Q: What does PBEsol+DMFT at 600 K give for lead cobalt vanadium oxide (Pb2CoVO5) [Pnma] (double counting: following, kelvin: 600)?
A: The magnetic-ion contribution to the states at the poorer edge of that gap is 0.0 %.